First-principles data

Calculations on the initial uptake of RuO4 after the inhibitor 1,2,4-triazole (100 Pa; a full layer wherever it stays) on bare Cu(111) versus methylated amorphous SiO2 (a model of SiOCH), with 2.8 Si-CH3 and 1.4 OH per nm² (precursor at 10 Pa) with transition-state theory on optB88-vdW//r²SCAN+rVV10 (no better than guessing on published processes) (remark: r2SCAN+rVV10 missed its lab check on sticking probabilities; first steps on ideal surfaces, not a film's selectivity; one patch of a glass that a learned potential made; the limits are for a further step that takes 1 s or no time; the slab may have a lower form; this approach missed its lab check on selectivity; uptake on Cu(111) is rough; uptake on SiOCH may be too low) yield a lower bound on the base-10 logarithm of the uptake rate on Cu(111) relative to SiOCH at 350 °C of 3.7 and a maximum log10 ratio of uptake rates, Cu(111) over SiOCH, at 350 °C (upper bound) of 6.2.